formula  space group  system  functional  remark  EA [eV]  experiment
GaLiO<sub>2</sub>  P4/mmm, no. 123  (110) surface, 6.4 Å film  PBE+D3(BJ)  -  5.21  -
TiO<sub>2</sub>  Pnma, no. 62  (010) surface, 5.6 Å film  HSE06  -  3.84  TiO2 (phase not stated): electron affinity = 4.2 eV (approximate, solar cell photoanode)
GaS  P63mc  sheet, 2 layers  LDA  -  4.14  -
portlandite (CaH<sub>2</sub>O<sub>2</sub>)  -  freestanding sheet, 3 layers  LDA  -  1.09  -
SnPbTe<sub>2</sub>  P4/mmm, no. 123  (110) surface, 16.2 Å film  RPBE  -  3.69  -
YTaO4  P21/c  (010) surface, 4.9 Å film  revTPSS  -  3.09  -
AlGa<sub>2</sub>As<sub>3</sub>  P3m1, no. 156  (11-20) surface, 6.0 Å film  r2SCAN+D3(BJ)  -  4.89  -
PbCdO<sub>2</sub>  P2<sub>1</sub>/m, no. 11  (010) surface, 8.0 Å film  HSE06@PBE  -  2.88  -
In<sub>5</sub>P<sub>2</sub>As<sub>2</sub>Sb  I-4m2, no. 119  (100) surface, 4.3 Å film  PBEsol  -  3.75  -
PaSb<sub>2</sub>  -  (100) slab, about 9 Å thick, with As for the outermost Sb  PBEsol  -  4.18  -
HfO2  Pbca  (001) surface, 5.1 Å film  PBEsol  -  4.15  HfO2 (phase not stated): electron affinity = 2.5 eV
AlLiPI  R3m, no. 160  (11-20) surface, 6.3 Å film  PBE  doubtful: the cells may differ in a second way, such as a distortion that only some of them made, so their differences needn't come from the stated change  3.24  -